Bi2O2S (C2/c) | EV93 | computed widest gap near the Fermi level 1.658 eV | computed gap between filled and empty levels 1.658 eV
tetragonal NiRu3Y4 (I4/mmm), (100) facet, 4.7 Å film | HSE06 hybrid DFT | computed band gap 0.0 eV
Sn2SiGeO8 (C2), neutral O vacancy (site 3 of 4), 24-atom cell, from the pure elements | MACE-MPA-0 (machine-learned potential) | formation energy 3.7 eV
BaPd2Bi3 (R-3m), neutral Bi interstitial, 24-atom cell, from the pure elements | HSE06 hybrid DFT (remark: doubtful: it includes the strain energy of another functional's geometry) | formation energy 0.5 eV
MgZnGa (P-6m2), (11-20) surface, 13.0 Å film | r2SCAN+D3(BJ) | density of states within about 0.2 eV of the Fermi level 0.361 states/eV per atom
Y3ScAl4 (Im-3m) | r2SCAN meta-GGA | density of states within about 0.4 eV of the Fermi level 0.421 states/eV per atom | shear modulus (Hill average) 39.29 GPa | Young's modulus (Hill average) 99.01 GPa | energy of mixing from YAl and ScAl in the Pm-3m structure 27.91 meV/atom | Poisson's ratio (Hill average) 0.260
triclinic Ga2SeTe3Zn (P1) | PET-OMat-S (machine-learned potential) | shear modulus (Hill average) 19.85 GPa | Young's modulus (Hill average) 48.93 GPa | highest zone-centre vibration of the computed cell 214.8 cm⁻¹ | Poisson's ratio (Hill average) 0.232 | longitudinal speed of sound in a polycrystal 3.289 km/s | transverse speed of sound in a polycrystal 1.943 km/s
CuZnBi (F-43m) | r2SCAN meta-GGA | formation energy 0.1 eV per atom
BaSr2CrF8 (P-1), (110) surface, 7.1 Å film | r2SCAN+rVV10 | electron affinity 2.0 eV
TaMo2B2 (P4/mbm) | r2SCAN meta-GGA | density of states within about 0.4 eV of the Fermi level 0.437 states/eV per atom
rhombohedral Al2MoW4 (R-3m) | HSE06 hybrid DFT | density of states within about 0.4 eV of the Fermi level 0.483 states/eV per atom | energy of mixing from Al2W5 and Al2Mo5 in the R-3m structure -31.14 meV/atom
triclinic AsNb2Ti (P1), neutral Nb antisite on the As site, 32-atom cell | r2SCAN+SOC | density of states within about 0.4 eV of the Fermi level 0.792 states/eV per atom
MgZn2Se2Te (Cm), (010) surface, 4.2 Å film | HSE06 hybrid DFT | electron affinity 2.9 eV
L12 MnPt3 (Pm-3m), (311) surface, 4.7 Å film | HSE06 hybrid DFT (remark: doubtful) | work function 5.3 eV
MgZrZn2, (110) film, about 9 Å thick, with Li for the outermost Mg | HSE06 hybrid DFT | work function 3.8 eV
tetragonal AlPd3 (I4/mcm), Sn at the Al position, 1 in 8 | r2SCAN+SOC (remark: doubtful: it includes the strain energy of another functional's geometry) | substitution energy 0.8 eV